Calculated properties

Compound & Space group & Case & Functional & Remark & Result \\
\hline
L12 FePd3 & - & substitutional vanadium on the Fe site, 1-in-8 replacement & PBEsol & doubtful & total spin magnetic moment of the cell 31.41 Bohr magnetons \\
CaInGe & P63/mmc & - & r2SCAN & - & formation energy from the elements -0.53 eV atom⁻¹ \\
CuAsF5 & C2/c & isolated sheet, 2-layer & r²SCAN+D4 & not the ground state & IP 8.33 eV \\
Na3Bi & P-3c1 & Ge substituting for Bi, 1 in 6 & PBEsol & - & total spin magnetic moment of the cell 0.930 Bohr magnetons \\
SrIrCuZn & R3m & (11-20) face, 4.3 Å thick & HSE06 & doubtful: it includes the strain energy of another functional's geometry & surface formation energy 0.99 J m-2 \\
HfNi2Te3 & C2/m & - & r²SCAN+rVV10 & - & DOS within ~0.4 eV of EF 0.759 states/eV per atom \\
Hf3N & P6322 & neutral V(N), cell size N_atoms = 24 & v2-sregTM & - & DOS within ~0.4 eV of EF 0.605 states/eV per atom \\
TiSnS4 & P21/c & - & N12 & doubtful: it includes the strain energy of another functional's geometry & formation energy from the elements -0.50 eV atom⁻¹ \\